one oxygen atom introduced into the amorphous TaC structure, in one cell, at the highest saddle of the easiest endless path, with nearby atoms Ta 1.89, Ta 2.03, C 2.30 Å away, without zero-point energy by PBEsol on rescaled r2SCAN geometries (remark: not checked against measurements; the glass itself settled at a site, which makes this unsure; a most stable site has a host atom moved to another place, and a lower one may have been missed; for H in metallic glasses such barriers are mostly above the measured ones; a learned potential made the glass) → diffusion activation energy 3.75 eV
one fluorine atom introduced into the amorphous W$_2$N structure, in one cell, at the highest saddle of the easiest endless path, with nearby atoms W 2.06, W 2.08, W 2.26, W 2.51 Å away, without zero-point energy by RPBE on rescaled r2SCAN geometries (remark: not checked against measurements; a cell of the glass isn't fully settled; a most stable site has a host atom moved to another place, and a lower one may have been missed; for H in metallic glasses such barriers are mostly above the measured ones; a learned potential made the glass) → diffusion activation energy 2.54 eV
one oxygen atom introduced into the amorphous Ta$_{50}$Si$_{20}$N$_{30}$ structure, in one cell, at the highest saddle of the easiest endless path, with nearby atoms Ta 1.96, Ta 1.96, Ta 1.97 Å away, without zero-point energy by PBEsol on rescaled r2SCAN geometries (remark: not checked against measurements; the glass itself settled at a site, which makes this unsure; for H in metallic glasses such barriers are mostly above the measured ones; a learned potential made the glass) → diffusion activation energy 2.45 eV
one fluorine atom introduced into the amorphous TiSi structure, in one cell, at the highest saddle of the easiest endless path, with nearby atoms Si 1.93, Ti 2.13, Ti 2.37, Ti 2.54 Å away, without zero-point energy by RPBE on rescaled r2SCAN geometries (remark: not checked against measurements; a site's energy may be too low, if the glass itself settled; a most stable site has a host atom moved to another place, and a lower one may have been missed; for H in metallic glasses such barriers are mostly above the measured ones; a learned potential made the glass) → diffusion activation energy 1.72 eV
an extra C atom in amorphous Ti42Si8N50, mean over cells, without zero-point energy by PBEsol on rescaled r2SCAN geometries (remark: not checked against measurements; the glass itself settled at a saddle, which makes this unsure; a site's energy may be too low, if the glass itself settled; for H in metallic glasses such barriers are mostly above the measured ones; a learned potential made the glass) → diffusion activation energy 3.44 eV
one hydrogen atom introduced into the amorphous W$_2$N structure, mean over cells, without zero-point energy by PBEsol on rescaled r2SCAN geometries (remark: not checked against measurements; the glass itself settled at a site, which makes this unsure; for H in metallic glasses such barriers are mostly above the measured ones; a learned potential made the glass) → diffusion activation energy 1.04 eV
one chlorine atom introduced into the amorphous Ti$_{37}$Al$_{27}$C$_{36}$ structure, in one cell, at the highest saddle of the easiest endless path, with nearby atoms Al 2.35, Al 2.44, Ti 2.46, Ti 2.47, Ti 2.86 Å away, without zero-point energy by PBEsol on rescaled r2SCAN geometries (remark: not checked against measurements; a site's energy may be too low, if the glass itself settled; a most stable site has a host atom moved to another place, and a lower one may have been missed; for H in metallic glasses such barriers are mostly above the measured ones; a learned potential made the glass) → diffusion activation energy 2.05 eV
one fluorine atom introduced into the amorphous Ti$_{35}$Al$_{15}$N$_{50}$ structure, mean over cells, without zero-point energy by r2SCAN meta-GGA (remark: not checked against measurements; the glass itself settled at a saddle, which makes this unsure; a most stable site has a host atom moved to another place, and a lower one may have been missed; for H in metallic glasses such barriers are mostly above the measured ones; a learned potential made the glass) → diffusion activation energy 2.77 eV
one chlorine atom introduced into the amorphous Ta$_{36}$Si$_{14}$N$_{50}$ structure, in one cell, at the highest saddle of the easiest endless path, with nearby atoms Ta 2.25, N 2.30, Ta 2.31, Ta 2.45, N 2.53, Ta 2.79 Å away, without zero-point energy by r2SCAN meta-GGA (remark: not checked against measurements; a most stable site has a host atom moved to another place, and a lower one may have been missed; for H in metallic glasses such barriers are mostly above the measured ones; a learned potential made the glass) → diffusion activation energy 4.51 eV
one oxygen atom introduced into the amorphous Ir$_{45}$Ta$_{55}$ structure, in one cell, at the highest saddle of the easiest endless path, with nearby atoms Ta 2.01, Ta 2.04, Ta 2.12, Ir 2.21 Å away, without zero-point energy by RPBE on rescaled r2SCAN geometries (remark: not checked against measurements; a site's energy may be too low, if the glass itself settled; for H in metallic glasses such barriers are mostly above the measured ones; a learned potential made the glass) → diffusion activation energy 2.11 eV
one fluorine atom introduced into the amorphous TiN structure, mean over cells, without zero-point energy by RPBE on rescaled r2SCAN geometries (remark: not checked against measurements; a cell of the glass isn't fully settled; a most stable site has a host atom moved to another place, and a lower one may have been missed; for H in metallic glasses such barriers are mostly above the measured ones; a learned potential made the glass) → diffusion activation energy 2.79 eV
one oxygen atom introduced into the amorphous Ta$_4$N$_5$ structure, in one cell, at the highest saddle of the easiest endless path, with nearby atoms Ta 1.99, Ta 2.04, Ta 2.18, Ta 2.34 Å away, without zero-point energy by r2SCAN meta-GGA (remark: not checked against measurements; a most stable site has a host atom moved to another place, and a lower one may have been missed; a lower path may have been missed; for H in metallic glasses such barriers are mostly above the measured ones; a learned potential made the glass) → diffusion activation energy 3.70 eV
one carbon atom introduced into the amorphous TaN structure, in one cell, at the highest saddle of the easiest endless path, with nearby atoms N 1.87, Ta 2.04, Ta 2.05, Ta 2.20 Å away, without zero-point energy by r2SCAN meta-GGA (remark: not checked against measurements; a most stable site has a host atom moved to another place, and a lower one may have been missed; for H in metallic glasses such barriers are mostly above the measured ones; a learned potential made the glass) → diffusion activation energy 3.87 eV
an extra Cl atom in amorphous Ta4N5, in one cell, at the highest saddle of the easiest endless path, with nearby atoms Ta 2.36, N 2.38, N 2.43, N 2.52, N 2.52, Ta 2.58, Ta 2.63, Ta 2.99 Å away, without zero-point energy by r2SCAN meta-GGA (remark: not checked against measurements; a most stable site has a host atom moved to another place, and a lower one may have been missed; for H in metallic glasses such barriers are mostly above the measured ones; a learned potential made the glass) → diffusion activation energy 3.83 eV
one oxygen atom introduced into the amorphous Ta$_2$N structure, in one cell, at the highest saddle of the easiest endless path, with nearby atoms Ta 1.92, Ta 1.97, Ta 2.03 Å away, without zero-point energy by RPBE on rescaled r2SCAN geometries (remark: not checked against measurements; a most stable site has a host atom moved to another place, and a lower one may have been missed; for H in metallic glasses such barriers are mostly above the measured ones; a learned potential made the glass) → diffusion activation energy 1.92 eV
one nitrogen atom introduced into the amorphous Ti$_{42}$Si$_8$N$_{50}$ structure, in one cell, at the highest saddle of the easiest endless path, with nearby atoms N 1.39, Ti 2.02, Ti 2.02, Ti 2.13, Ti 2.17 Å away, without zero-point energy by r2SCAN meta-GGA (remark: not checked against measurements; the glass itself settled at a site, which makes this unsure; a most stable site has a host atom moved to another place, and a lower one may have been missed; exchange with the host's own atoms wasn't searched, and may be easier; for H in metallic glasses such barriers are mostly above the measured ones; a learned potential made the glass) → diffusion activation energy 3.68 eV
one fluorine atom introduced into the amorphous Mo$_2$C structure, in one cell, at the highest saddle of the easiest endless path, with nearby atoms Mo 2.04, Mo 2.12, Mo 2.28, C 2.30, Mo 2.50, Mo 2.58 Å away, without zero-point energy by r2SCAN meta-GGA (remark: not checked against measurements; a site's energy may be too low, if the glass itself settled; a most stable site has a host atom moved to another place, and a lower one may have been missed; for H in metallic glasses such barriers are mostly above the measured ones; a learned potential made the glass) → diffusion activation energy 2.36 eV
an extra O atom in amorphous Ta50C25N25, mean over cells, without zero-point energy by PBEsol on rescaled r2SCAN geometries (remark: not checked against measurements; a saddle's energy may be too low, if the glass itself settled; a most stable site has a host atom moved to another place, and a lower one may have been missed; for H in metallic glasses such barriers are mostly above the measured ones; a learned potential made the glass) → diffusion activation energy 2.55 eV
one nitrogen atom introduced into the amorphous W$_2$N structure, mean over cells, without zero-point energy by PBEsol on rescaled r2SCAN geometries (remark: not checked against measurements; the glass itself settled at a site, which makes this unsure; the glass itself settled at a saddle, which makes this unsure; leaves out a cell with no converged saddle; exchange with the host's own atoms wasn't searched, and may be easier; for H in metallic glasses such barriers are mostly above the measured ones; a learned potential made the glass) → diffusion activation energy 2.59 eV
one oxygen atom introduced into the amorphous WSi$_2$ structure, mean over cells, without zero-point energy by RPBE on rescaled r2SCAN geometries (remark: not checked against measurements; the glass itself settled at a site, which makes this unsure; for H in metallic glasses such barriers are mostly above the measured ones; a learned potential made the glass) → diffusion activation energy 2.25 eV
one chlorine atom introduced into the amorphous TaN structure, mean over cells, without zero-point energy by r2SCAN meta-GGA (remark: not checked against measurements; an unconverged hop may be higher; a most stable site has a host atom moved to another place, and a lower one may have been missed; the glass itself settled at a site, which makes this unsure; the glass itself settled at a saddle, which makes this unsure; leaves out a cell with no converged saddle; for H in metallic glasses such barriers are mostly above the measured ones; a learned potential made the glass) → diffusion activation energy 4.66 eV
one oxygen atom introduced into the amorphous TiSi structure, mean over cells, without zero-point energy by r2SCAN meta-GGA (remark: not checked against measurements; a site's energy may be too low, if the glass itself settled; a most stable site has a host atom moved to another place, and a lower one may have been missed; for H in metallic glasses such barriers are mostly above the measured ones; a learned potential made the glass) → diffusion activation energy 2.04 eV
one oxygen atom introduced into the amorphous W$_4$N structure, mean over cells, without zero-point energy by RPBE on rescaled r2SCAN geometries (remark: not checked against measurements; the glass itself settled at a site, which makes this unsure; a most stable site has a host atom moved to another place, and a lower one may have been missed; for H in metallic glasses such barriers are mostly above the measured ones; a learned potential made the glass) → diffusion activation energy 2.04 eV